At the transition-state theory on rev-vdW-DF2//r²SCAN+rVV10 level, the reaction MoCp2H2 → MoH(C5H5)2* + H* (MoCp2H2 = bis(cyclopentadienyl)dihydridomolybdenum) on Ru (0001), bare (10 Pa gas pressure, 1.01 nm² cell) (remark: this method missed its lab check on sticking probabilities; a higher saddle may lie on the way; a lower path may exist; a structure isn't fully relaxed; crowded by its periodic images; the adsorbed molecule has a nearly broken bond; with estimated vibrations) shows a log10 of the first-order rate constant for reaction of the adsorbed species, in s⁻¹, at 250 °C of -2.0.
At the transition-state theory on optB88-vdW//r²SCAN+rVV10 level, the reaction N-H* + AsH3 → N-AsH2* + H2 on a-Si₃N₄ with 4.3 NH₂/nm² and 4.3 NH/nm² (10 Pa gas pressure, 1.16 nm² cell) (remark: r2SCAN+rVV10 missed its lab check on sticking probabilities; its edge-sharing tetrahedra may be unusually reactive; one patch of a glass that a learned potential made; the saddle covers only part of the step; the slab has a lower form) shows a log10 of the first-order rate constant for reaction of the adsorbed species, in s⁻¹, at 250 °C of -9.4.